First-principles data

rev-vdW-DF2 gives GaS [C2/m, monoclinic] a bulk modulus B0 of 34 GPa. In experiments on GaS (P63/mmc), the bulk modulus is 37 GPa.
MACE-MPA-0 (machine-learned potential) gives ZrNbW2N4 [P-6m2, hexagonal] (remark: doubtful: it relaxed to a cell whose proportions differ from the given one's by over 8%) a bulk modulus B0 of 242 GPa.
DFT-LDA predicts that Nb2CoIrPb2 [P-4m2, tetragonal] has a bulk modulus B0 of 173 GPa.
r2SCAN meta-GGA predicts that Sr4CaCdN2Bi2 [P4/mmm] has a bulk modulus B0 of 53 GPa.
PET-OMat-S (machine-learned potential) gives HfBi2Sb [Cmc21, orthorhombic] a bulk modulus B0 of 69 GPa.
MACE-MPA-0 (machine-learned potential) gives ordered Ta0.5Nb1.5Ru [Amm2, orthorhombic] a bulk modulus B0 of 240 GPa.
SevenNet-0 (machine-learned potential) predicts that Ni2CuGe4 [R-3m, rhombohedral] has a bulk modulus B0 of 102 GPa.
DFT (PBEsol) predicts that Cs2GeBr3Cl2I [Cm, monoclinic] has a bulk modulus B0 of 11 GPa.